First-principles data

Q: What does r2SCAN+rVV10 give for Cd3Sr2BaSb4 in I-42d?
A: The E_form is -0.7 eV per atom.

Task: estimate the r2SCAN result for Sn5Hg in P6/mmm.
Answer: E_form 0.2 eV per atom

Q: What does r2SCAN+rVV10 give for BiCuHgS3 in Pc?
A: The E_form is -0.3 eV per atom.

Q: What does r2SCAN+rVV10 give for Rb2Cd3 in P-3?
A: The E_form is 0.0 eV per atom.

Task: estimate the r2SCAN result for Li2Ge2S5 in Cmc21.
Answer: E_form -0.8 eV per atom

Task: estimate the r2SCAN result for BeZrSi in I41md.
Answer: E_form -0.8 eV per atom

Q: What does r2SCAN give for Li7NBr4 in Imm2?
A: The E_form is -1.3 eV per atom.

Task: estimate the r2SCAN result for LaCoGe2Si in I4mm.
Answer: E_form -0.6 eV per atom

Q: What does r2SCAN give for SnGaBa in P3m1?
A: The E_form is -0.7 eV per atom.

Q: What does r2SCAN+rVV10 give for Rb2(NO2)I in Cm?
A: The E_form is -1.2 eV per atom.

Task: estimate the r2SCAN result for WVNaO6 in P1.
Answer: E_form -2.4 eV per atom

Task: estimate the PBE result for MgY3N in Pm-3m.
Answer: E_form -0.7 eV per atom

Q: What does r2SCAN give for NaAg2Sn in Fm-3m?
A: The E_form is -0.1 eV per atom.

Q: What does PBE give for InHg2Li2 in I4mm?
A: The E_form is -0.3 eV per atom.

Task: estimate the r2SCAN+rVV10 result for KSn2F5 in P-1.
Answer: E_form -2.6 eV per atom

Task: estimate the r2SCAN+rVV10 result for Cs2GeSe4 in C2/m.
Answer: E_form -0.9 eV per atom

Q: What does r2SCAN give for SnCd2As2 in P-3m1?
A: The E_form is -0.1 eV per atom.

Q: What does PBE give for Zr2SI2 in P-3m1?
A: The E_form is -1.2 eV per atom.

Task: estimate the r2SCAN+U result for O3-CrLiO2.
Answer: E_form -2.4 eV per atom

Q: What does r2SCAN give for Sc2CF2 in P-3m1?
A: The E_form is -2.7 eV per atom.

Q: What does r2SCAN give for YLuO2Cl2 in P4mm?
A: The E_form is -3.4 eV per atom.

Task: estimate the r2SCAN+rVV10 result for In2LaI5 in Imm2.
Answer: E_form -1.1 eV per atom

Task: estimate the r2SCAN result for AcOsN2 in P4/mmm.
Answer: E_form -0.8 eV per atom

Task: estimate the r2SCAN+rVV10 result for α-LiIO3.
Answer: E_form -1.1 eV per atom
As measured, LiIO3 (P63) has a formation enthalpy of -503 kJ/mol, or -1.04 eV/atom (298 K).